Calculated properties

## Ge₂CSi₇ (space group P1, triclinic)
DFT (PBE) results
calculated gap between the highest occupied and lowest unoccupied levels: 0.000 eV

## PdTe₂ (palladium telluride) (space group Pa3̄, cubic), neutral Te vacancy defect, 24 atoms/cell
HSEsol results
calculated gap between the highest occupied and lowest unoccupied levels: 0.000 eV